Computed values

formula & system & theory & remark & Gibbs free energy of reaction at 298 K and 1 bar [kJ/mol] & Gibbs free energy of reaction at 500 K and 1 bar [kJ/mol] & Gibbs free energy of reaction at 700 K and 1 bar [kJ/mol] \\
\hline
gas-phase reaction In(iPr-amd) + H2O → In(OH) + HiPr-amd & iPr-amd: N,N'-diisopropylacetamidinato & ωB97M-V//PBE0-D3(BJ) & not checked against measurements & 7 & 0.0 & -8 \\
the gas-phase reaction [ZnHMe]2 → 2 ZnHMe & - & ωB97M-V//PBE0-D3(BJ) & not checked against measurements & -3 & -31 & -59 \\